Calculated properties

MACE-MPA-0 (machine-learned potential) gives Cu1 Pd2 Ta1 in Fmmm an elastic constant C44 of 113.1 GPa, a maximum zone-centre phonon frequency ω_max of the modelled cell of 212.5 cm-1, a VRH Poisson's ratio of 0.317, a vL (polycrystal) of 4.894 km s⁻¹, an aggregate shear-wave velocity VS of 2.536 km s⁻¹ and a θD^el of 343.6 K. DFT (PBEsol) predicts that ordered CsZnSb0.5P0.5 in P-6m2 has an elastic constant C44 of 13.69 GPa, a VRH Poisson's ratio of 0.244, a vL (polycrystal) of 3.406 km s⁻¹, an aggregate shear-wave velocity VS of 1.983 km s⁻¹ and a θD^el of 207.2 K.